Computed values

FrRb2Ag3P2 in R-3m by r2SCAN+rVV10 shifted to the HSE06 gap → calculated onset above band gap 0.03 eV, onset of direct absorption at 10 per μm 2.43 eV, direct absorption at 589 nm 3.4 per μm, efficiency of an ideal solar cell 0.5 μm thick by direct absorption 23.6 %